{"formula": "Ag2Nb2SeS5", "sg": "Cm", "xc": "r2SCAN", "volume [Å³/atom]": 19.0}
{"formula": "Fe₇Sn₇F₃₄", "sg": "C2/m", "xc": "r2SCAN+rVV10", "remark": "not the ground state", "net magnetic moment μ [μB per atom]": 0.71}
{"formula": "TaMoC₂", "sg": "P6̄m2", "case": "+4.5% [0001]/[112̄0] shear strain", "xc": "r2SCAN", "density of states within about 0.2 eV of the Fermi energy [states/eV per atom]": 0.495, "mean carrier speed at the Fermi energy [10⁵ m/s]": 3.793, "ΔE vs. the undeformed cell [meV per atom]": 10.86, "tangential stress [GPa]": 6.948}
{"formula": "Ta₄AuC₂Sb", "sg": "P6̄m2", "case": "cell parameters taken from Ta₄AuC₂As", "xc": "r2SCAN", "density of states within about 0.2 eV of the Fermi energy [states/eV per atom]": 0.230}
{"formula": "NbTa₂Pt₂Al₄", "sg": "C222", "case": "at p = 4 GPa", "xc": "r2SCAN", "calculated VBM–CBM gap [eV]": 0.00}
{"formula": "KLaSn₂O₆", "sg": "P4/mmm", "xc": "PBEsol", "isotropic shear modulus μ (Hill approximation) [GPa]": 87.73, "polycrystalline Young's modulus (Hill) [GPa]": 221.8, "elastic tensor component C11 [GPa]": 293.5, "elastic tensor component C12 [GPa]": 77.27, "elastic tensor component C13 [GPa]": 92.63}
{"formula": "LaScAl₂O₆", "sg": "Imm2", "case": "-0.8% (001) biaxial strain", "xc": "r2SCAN", "volume [Å³/atom]": 10.2}
{"formula": "Ag3Cu3Sn2", "sg": "R3m", "case": "at 1.5 GPa", "xc": "r2SCAN", "volume [Å³/atom]": 16.3}